Computed values

crystal & symmetry & system & method & energy relative to the unstrained cell [meV/atom] & uniaxial stress, positive in tension [GPa] \\
\hline
monoclinic TiMo₂SnS₈ & No. 12 & under uniaxial strain of +2.25% in the [100] direction & MACE-MPA-0 (machine-learned potential) & 2.298 & 1.600 \\